Simulation summary

Formula  Symmetry  Functional  Long-wavelength refractive index  Optical dielectric constant  n at 589 nm  Zero-frequency electronic birefringence Δn(0)  Δn(589 nm)  νd
ZrAg2Br6  R-3  r2SCAN+rVV10 shifted to the HSE06 gap  2.13  4.53  2.25  0.068  0.096  9.9